Calculated properties

Fe10SnPb (C2/m) by mBEEF => N(E) within ~0.4 eV of EF 0.653 states/eV per atom, DOS spin polarization near EF -46.36 %, max. atomic spin moment ms 2.831 μ_B
Ta4BC (P4/mbm) by DFT-PBEsol => atomic volume 13.0 Å3/atom
Zr8Ir5RhNi2 (Cm) by PET-OMat-S (machine-learned potential) (remark: without LO-TO splitting) => highest-frequency Γ mode without LO–TO splitting 215 cm^-1
NaCaP (F-43m) by MS2 => computed smallest direct gap 2.293 eV